Formula, Space group, Case, Functional, Cell volume per atom [Å³ per atom]
Ga4TeSe3, P3m1, -1.5% uniaxial strain along [1-100], PBE+D3(BJ), 25.7
MoWO6, I4/mmm, "biaxial ε∥ = +1.5%, (100) plane", SevenNet-l3i5 (machine-learned potential), 14.6